Q: What does r2SCAN give for Ca$_3$Pa$_2$MgP$_6$ (C2/m)?
A: The ΔE$_{hull}$ is 30 meV atom⁻¹, the cohesive energy E$_c$ is 4.76 eV per atom, the crystal density is 4.68 g/cm3 and the heat of formation with spin-orbit effects included is -1.357 eV per atom.

Q: What does r²SCAN+rVV10 give for Tl3OCl (P63/mmc)?
A: The mean atoms-in-molecules (AIM) charge on Tl is 0.65 e, the mean atoms-in-molecules (AIM) charge on O is -1.18 e and the mean atoms-in-molecules (AIM) charge on Cl is -0.76 e.

Task: estimate the r2SCAN result for NaCd$_6$F$_{12}$ (R$\bar{3}$).
Answer: imaginary part of the dielectric constant due to interband transitions at 3 eV 0.03 and imaginary part of the dielectric constant due to interband transitions at 5 eV 0.02

Task: estimate the r²SCAN+rVV10 result for SrAu$_2$As$_4$ (Fddd).
Answer: minimum As–As interatomic distance 2.44 Å, closest Au–As contact distance 2.45 Å and closest Sr–As contact distance 3.31 Å

Task: estimate the r2SCAN result for ordered K$_{0.4}$Na$_{0.6}$H (C2/m).
Answer: m*$_{DOS}$ (electrons) 0.67 m₀, effective density of states in the conduction band at 300 K 1.4e+19 cm⁻³, splitting between the lowest and second-lowest conduction bands 1.01 eV, hole effective mass 2.9 m₀, hole density-of-states effective mass 4.9 m₀ and effective density of states for holes at T = 300 K 2.8e+20 cm⁻³

Q: What does HSE06 give for C$_{12}$H$_{15}$N$_3$O (P$\bar{1}$)?
A: The calculated bandgap energy is 4.41 eV.

Q: What does r2SCAN give for NiRh$_5$S$_8$ (F$\bar{4}$3m)?
A: The magnetic moment is 0.00 μB/atom.

Q: What does r2SCAN give for Rh$_5$Zn (C2/m)?
A: The occupation n_4d per Rh atom is 8.2, the barycentre of the filled part of the Rh 4d band referenced to the Fermi energy is -2.87 eV, the occupation n_3d per Zn atom is 10 and the barycentre of the filled part of the Zn 3d band referenced to the Fermi energy is -7.14 eV.

Task: estimate the r²SCAN+U shifted to the HSE06 gap result for CrSn(BO$_3$)$_2$ (P$\bar{1}$).
Answer: refractive index n for 589 nm light polarised at 11° to the c axis 1.79, real part of the refractive index at 589 nm with the electric field 8° off the b axis 1.87 and 589 nm refractive index along an indicatrix axis inclined at 25° to a 1.90

Q: What does HSE06 give for NaIBr$_3$ (P$\bar{1}$)?
A: The calculated smallest valence-to-conduction band separation at the same k-point is 2.57 eV, the calculated band gap including spin-orbit coupling is 2.38 eV and the calculated spin-orbit-corrected direct band-gap energy is 2.48 eV.

Task: estimate the r2SCAN result for Nb$_3$Zn$_3$C (Fd$\bar{3}$m).
Answer: imaginary part of the dielectric constant due to interband transitions at 0.5 eV 79, imaginary part of the dielectric constant due to interband transitions at 0.75 eV 49, imaginary part of the dielectric constant due to interband transitions at 1 eV 44, imaginary part of the dielectric constant due to interband transitions at 1.25 eV 27, imaginary part of the dielectric constant due to interband transitions at 1.5 eV 26 and imaginary part of the dielectric constant due to interband transitions at 2 eV 23

Q: What does r²SCAN+rVV10 give for TaPd$_2$Se$_3$ (P2$_1$/m)?
A: The free-carrier plasma frequency is 1.86 eV, the root-mean-square Fermi velocity is 2.66 ×10⁵ m/s, the ρ·λ is 41.5 ×10⁻¹⁶ Ω m², the minimum plasma frequency is 0.98 eV, the Drude plasma energy (maximum over directions) is 2.68 eV and the resistivity–mean free path product along the best axis is 21.9 ×10⁻¹⁶ Ω m².

Task: estimate the r²SCAN+U result for Li$_3$CuNi$_2$O$_6$ (C2/m).
Answer: closest Ni–O contact distance 1.90 Å, closest Cu–O contact distance 1.96 Å and closest Li–O contact distance 2.02 Å

Task: estimate the r²SCAN+rVV10 result for CsLi$_2$Br$_3$ (Pbcn).
Answer: ΔE$_{hull}$ 7 meV atom⁻¹, cohesive energy E$_c$ 3.25 eV per atom and crystal density 3.56 g/cm3

Task: estimate the r2SCAN result for Ra2GdNbO6 (Fm-3m).
Answer: magnetic moment at the Gd site 6.84 Bohr magnetons

Q: What does r2SCAN give for Ba$_2$Sc$_2$(B$_2$O$_5$)(BO$_3$)$_2$ (C2/c)?
A: The C$_{46}$ is -10.2 GPa.